At the PET-OMat-S (machine-learned potential) level, trigonal Re₃Si₂Te₆ [P3̄1c] shows a Hill-averaged shear modulus G_H of 30.79 GPa, a Hill-averaged Young's modulus of 81.90 GPa, an elastic constant C11 of 119.6 GPa, an elastic constant C12 of 72.21 GPa, an elastic constant C13 of 64.78 GPa and an elastic constant C33 of 90.91 GPa.
According to SevenNet-0 (machine-learned potential), tetragonal rubidium lithium cobalt selenide RbLiCoSe₂ [I4̄m2] (remark: not the ground state) has a Hill-averaged shear modulus G_H of 10.65 GPa, a Hill-averaged Young's modulus of 27.36 GPa, an elastic constant C11 of 43.95 GPa, an elastic constant C12 of 7.97 GPa, an elastic constant C13 of 14.03 GPa and an elastic constant C33 of 30.98 GPa.
At the MACE-MPA-0 (machine-learned potential) level, tetragonal Ti-Co-Al compound TiCo₂Al₅ [I4/mmm] shows a Hill-averaged shear modulus G_H of 84.97 GPa, a Hill-averaged Young's modulus of 208.0 GPa, an elastic constant C11 of 223.9 GPa, an elastic constant C12 of 61.07 GPa, an elastic constant C13 of 87.96 GPa and an elastic constant C33 of 208.3 GPa.
According to MACE-MPA-0 (machine-learned potential), tetragonal bismuth ruthenium scandium oxide Bi₂RuScO₆ [P4/mmm] has a Hill-averaged shear modulus G_H of 55.24 GPa, a Hill-averaged Young's modulus of 148.7 GPa, an elastic constant C11 of 238.3 GPa, an elastic constant C12 of 125.9 GPa, an elastic constant C13 of 113.3 GPa and an elastic constant C33 of 262.8 GPa.
According to PET-OMAD-S+D3(BJ) (machine-learned potential), Bi2Se2Te [Pm] has a Hill-averaged shear modulus G_H of 23.02 GPa, a Hill-averaged Young's modulus of 59.03 GPa and a Poisson's ratio from the Hill-averaged bulk and shear moduli of 0.282.
According to MACE-MPA-0 (machine-learned potential), Cu3Mo13 [Amm2] has a Hill-averaged shear modulus G_H of 68.99 GPa, a Hill-averaged Young's modulus of 187.8 GPa, a Poisson's ratio from the Hill-averaged bulk and shear moduli of 0.361, a longitudinal sound velocity v_l (polycrystalline) of 5.684 km s⁻¹, a polycrystalline shear wave velocity of 2.649 km s⁻¹ and a θ_D from elastic constants of 358.7 K.
At the MACE-MPA-0 (machine-learned potential) level, rhombohedral cesium erbium selenide CsErSe₂ [R3̄m] shows a Hill-averaged shear modulus G_H of 22.74 GPa, a Hill-averaged Young's modulus of 55.95 GPa, an elastic constant C11 of 67.73 GPa, an elastic constant C12 of 17.87 GPa, an elastic constant C13 of 18.05 GPa and an elastic constant C33 of 67.45 GPa.
According to PET-OMat-S (machine-learned potential), tetragonal ClLaNb₂NiO₇ [P4/mmm] has a Hill-averaged shear modulus G_H of 48.55 GPa, a Hill-averaged Young's modulus of 130.2 GPa, an elastic constant C11 of 237.7 GPa, an elastic constant C12 of 34.65 GPa, an elastic constant C13 of 112.7 GPa and an elastic constant C33 of 266.4 GPa.
According to PET-MAD-S 1.6 (machine-learned potential), orthorhombic Sc-Zn-Al compound Sc₆Zn₅Al [Cmmm] has a Hill-averaged shear modulus G_H of 44.00 GPa, a Hill-averaged Young's modulus of 109.8 GPa, a Poisson's ratio from the Hill-averaged bulk and shear moduli of 0.247, a longitudinal sound velocity v_l (polycrystalline) of 5.333 km s⁻¹, a polycrystalline shear wave velocity of 3.091 km s⁻¹ and a θ_D from elastic constants of 384.5 K.
According to DFT-PBEsol, hexagonal As₂Ba₃P [P6̄2m] has a Hill-averaged shear modulus G_H of 17.72 GPa, a Hill-averaged Young's modulus of 46.09 GPa, an elastic constant C11 of 58.00 GPa, an elastic constant C12 of 29.91 GPa and an elastic constant C13 of 28.13 GPa.
At the PET-OMat-S (machine-learned potential) level, Ba3Ag3Cd2InGe6 [F222] shows a Hill-averaged shear modulus G_H of 26.02 GPa, a Hill-averaged Young's modulus of 66.15 GPa, a Poisson's ratio from the Hill-averaged bulk and shear moduli of 0.271, a longitudinal sound velocity v_l (polycrystalline) of 3.510 km s⁻¹, a polycrystalline shear wave velocity of 1.967 km s⁻¹ and a θ_D from elastic constants of 223.3 K.
According to DFT-r2SCAN, RhNiAl [P3m1] (remark: doubtful) has a Hill-averaged shear modulus G_H of 91.23 GPa, a Hill-averaged Young's modulus of 233.2 GPa, an elastic constant C11 of 300.9 GPa, an elastic constant C12 of 117.5 GPa, an elastic constant C13 of 96.74 GPa and an elastic constant C33 of 352.6 GPa.
At the PET-OMat-S (machine-learned potential) level, trigonal CCrMo [P3m1] shows a Hill-averaged shear modulus G_H of 114.5 GPa, a Hill-averaged Young's modulus of 295.8 GPa, an elastic constant C11 of 429.3 GPa, an elastic constant C12 of 119.6 GPa, an elastic constant C13 of 158.6 GPa and an elastic constant C33 of 402.8 GPa.
According to EAM (force field), tetragonal Al-W compound Al₄W₅ [I4/mmm] (remark: doubtful: it relaxed to a cell whose proportions differ from the given one's by over 8%) has a Hill-averaged shear modulus G_H of 54.20 GPa, a Hill-averaged Young's modulus of 146.7 GPa, an elastic constant C11 of 201.2 GPa, an elastic constant C12 of 159.9 GPa, an elastic constant C13 of 129.3 GPa and an elastic constant C33 of 259.2 GPa.
At the PET-OMAD-S (machine-learned potential) level, rhombohedral magnesium cadmium zinc sulfide MgCdZn₂S₄ [R3m] shows a Hill-averaged shear modulus G_H of 23.07 GPa, a Hill-averaged Young's modulus of 61.90 GPa, an elastic constant C11 of 96.67 GPa, an elastic constant C12 of 49.67 GPa, an elastic constant C13 of 44.83 GPa and an elastic constant C33 of 115.5 GPa.
At the MACE-MPA-0 (machine-learned potential) level, cubic Mg-Mn-Rh-Pt compound MgMnRhPt [F4̄3m] shows a Hill-averaged shear modulus G_H of 50.88 GPa, a Hill-averaged Young's modulus of 137.6 GPa, an elastic constant C11 of 179.7 GPa, an elastic constant C12 of 143.2 GPa, an elastic constant C44 of 98.02 GPa and a Poisson's ratio from the Hill-averaged bulk and shear moduli of 0.352.